Calculated properties

Crystal & Symmetry & Method & Remark & Formation energy per atom [eV per atom] \\
\hline
perovskite CuF$_3$Rb & No. 140 & r2SCAN+SOC & doubtful: it includes the strain energy of another functional's geometry & -2.32 \\
MgZrSn & P4/nmm & DFT-HSE06 & doubtful: it includes the strain energy of another functional's geometry & -0.37 \\